Q: What does r2SCAN+rVV10 give for C14H24Cl2N4O10 (space group P-1)?
A: The average electron effective mass is 12.00 m0.

Task: estimate the r2SCAN+U result for monoclinic YFeCrO₅ (space group P2₁/c, no. 14).
Answer: average electron effective mass 3.20 m0

Q: What does r2SCAN+rVV10 give for triclinic C₇H₁₀O₅ (space group P1, no. 1)?
A: The average electron effective mass is 6.70 m0.

Q: What does r²SCAN give for monoclinic Li₄RhSnO₆ (space group C2, no. 5)?
A: The average electron effective mass is 19.00 m0.

Q: What does r2SCAN+rVV10 give for CaB5O8(OH)·H2O (space group P21/c)?
A: The average electron effective mass is 0.74 m0.

Q: What does r2SCAN+rVV10 give for monoclinic C₈H₁₆N₂O₂ (space group P2₁/c, no. 14)?
A: The average electron effective mass is 7.30 m0.

Task: estimate the r²SCAN result for monoclinic Cu₂ZnSiSeS₃ (space group Cm, no. 8).
Answer: average electron effective mass 0.23 m0

Task: estimate the r2SCAN+rVV10 result for triclinic C₂₁H₂₃NO₅S (space group P1, no. 1).
Answer: average electron effective mass 12.00 m0

Q: What does r²SCAN give for triclinic SrBi₂B₄O₁₀ (space group P1̄, no. 2)?
A: The average electron effective mass is 3.70 m0.

Q: What does r2SCAN+rVV10 give for tetragonal LaAgSe₂ (space group P4̄2₁m, no. 113)?
A: The average electron effective mass is 0.32 m0.

Task: estimate the r2SCAN+rVV10 result for cubic K₃SbS₃ (space group P2₁3, no. 198).
Answer: average electron effective mass 1.70 m0

Q: What does r2SCAN+U give for monoclinic Sr₂GdMoO₆ (space group P2₁/c, no. 14)?
A: The average electron effective mass is 1.80 m0.

Task: estimate the r2SCAN+U result for M-type hexaferrite BaFe₁₂O₁₉.
Answer: average electron effective mass 3.90 m0

Q: What does r²SCAN give for BiRuO4 (space group Pc)?
A: The average electron effective mass is 2.10 m0.

Task: estimate the r2SCAN+U+rVV10 result for orthorhombic CrCl₂F (space group Immm, no. 71).
Answer: average electron effective mass 1.80 m0

Task: estimate the r²SCAN result for orthorhombic NaCuPaS₃ (space group Cmcm, no. 63).
Answer: average electron effective mass 5.10 m0

Q: What does r2SCAN+rVV10 give for orthorhombic NH₄HCO₃ (space group Pccn, no. 56)?
A: The average electron effective mass is 0.66 m0.

Q: What does r²SCAN give for BiGaO3 (space group Pcca)?
A: The average electron effective mass is 0.37 m0.

Task: estimate the r²SCAN result for tetragonal Rb₂HgO₂ (space group I4/mmm, no. 139).
Answer: average electron effective mass 1.10 m0

Q: What does r²SCAN give for triclinic Ca₂LaCu₂GaO₇ (space group P1, no. 1)?
A: The average electron effective mass is 1.40 m0.

Q: What does r2SCAN+rVV10 give for triclinic N₂S₄O₂ (space group P1̄, no. 2)?
A: The average electron effective mass is 2.80 m0.

Q: What does r2SCAN+rVV10 give for Rb2Hg2UBr6 (space group C2/m)?
A: The average electron effective mass is 36.00 m0.

Task: estimate the r2SCAN+rVV10 result for monoclinic Rb₃UTe₄ (space group P2/c, no. 13).
Answer: average electron effective mass 9.20 m0

Q: What does r²SCAN give for tetragonal Li₂CaTiO₄ (space group I4̄2m, no. 121)?
A: The average electron effective mass is 4.60 m0.